Calculated properties

hexagonal Ni$_{9}$Tl$_{5}$B$_{4}$ [P6/mmm, hexagonal] | DFT (PBE) | maximum spin magnetic moment on a single atom 0.000 μB
tetragonal MnF$_{2}$ [P4$_{2}$/mnm, tetragonal], on the lattice of NiF2 | DFT (r2SCAN) | maximum spin magnetic moment on a single atom 4.537 μB [measured: unstrained MnF2 (rutile, P42/mnm): ordered moment 5 μB (for Mn)]